Simulation summary

SrMgAgSn2 in I-4m2
functional: r2SCAN
electronic density of states near the Fermi level (within about 0.2 eV): 0.214 states/eV per atom

Li2CuSn2 (001) surface in #141, 9.6 Å thick
functional: SG4
electronic density of states near the Fermi level (within about 0.2 eV): 0.521 states/eV per atom